Computed values

r²SCAN run on silicon monophosphide, two-dimensional structure, bilayer, one layer rotated by 180°, P at the hollow site finished: ionization energy = 5.8 eV
LDA run on nickel(IV) oxide, two-dimensional structure, bilayer, parallel stacking, O over Ni finished: ionization energy = 8.2 eV
r2SCAN+rVV10 run on BSe, sheet, two layers, parallel, Se over B finished: ionization energy = 5.7 eV
HSE12s run on Sb2S2Te, sheet, two layers, parallel, S over Te finished: ionization energy = 6.2 eV
r2SCAN+D3(BJ) run on ZrSeHI, two-dimensional structure (remark: doubtful) finished: ionization energy = 4.7 eV
HSE12s run on silicon(IV) sulfide, two-dimensional structure, two monolayers in the same orientation, sulfur above sulfur finished: ionization energy = 7.1 eV
HSE12s run on CaTlSCl, two-dimensional structure (remark: doubtful) finished: ionization energy = 7.6 eV
r2SCAN+D3(BJ) run on Sc2Se3, sheet finished: ionization energy = 6.7 eV
HLE17 run on GeP, sheet, two layers, parallel, P over a deeper P finished: ionization energy = 6.6 eV